Simulation summary

Pt9Cu2In in P4/mmm, neutral Pt vacancy (site 3 of 4), 24-atom cell by AM05 => density of states within about 0.4 eV of the Fermi level 0.886 states/eV per atom
BaAlSiF in P4/nmm, neutral Si vacancy, 32-atom cell, from the pure elements by WC (remark: doubtful) => formation energy 1.33 eV
tetragonal cadmium tin tungsten oxide (CdSnWO6) in P42nm, tetragonal, (1 0 0) surface plane, film thickness 4.8 Å by GAM (remark: doubtful: it includes the strain energy of another functional's geometry) => surface energy 0.58 J/m2
trigonal Hf6SiBi2 in P31m, trigonal by DFT-HSE06 => density of states within about 0.4 eV of the Fermi level 0.400 states/eV per atom
triclinic indium gallium antimonide (InGa6Sb7) in P1, triclinic, neutral Ga vacancy defect (Vac(Ga)) (site 4 of 6), 28-atom supercell, elemental reference states by DFT-HSE06 (remark: doubtful: it includes the strain energy of another functional's geometry) => formation energy 2.71 eV
orthorhombic cadmium zinc telluride (CdZn2Te3) in Cmc21, orthorhombic by GW (G0W0@r2SCAN) => computed band gap 2.20 eV
orthorhombic Nb3TeSe in Fmm2, orthorhombic by TM (remark: doubtful: it includes the strain energy of another functional's geometry) => formation energy -0.56 eV/atom
rhombohedral Ca4Sn3GeN8 in R-3m, rhombohedral by r2SCAN0 => computed widest gap near the Fermi level 3.529 eV, computed gap between filled and empty levels 3.529 eV
orthorhombic V-W-Cr compound V2WCr3 in Cmmm, orthorhombic by MACE-MPA-0 (machine-learned potential) => formation energy -0.07 eV/atom
hexagonal ytterbium diboride (YbB2) in P6/mmm, hexagonal, O substitutional on B (O(B)), 1 of 36 replaced by DFT-r2SCAN => lattice constant a 3.243 Å, lattice constant c 3.821 Å, change in volume per atom 0.577 %
monoclinic lithium cadmium nitride (Li4CdN2) in C2/m, monoclinic by DFT-r2SCAN => median energy of the optical transitions 3.974 eV
tetragonal Ca-Ag-Al compound CaAgAl6 in P4/mmm, tetragonal by DFT-r2SCAN => lattice constant a 4.277 Å, lattice constant c 8.702 Å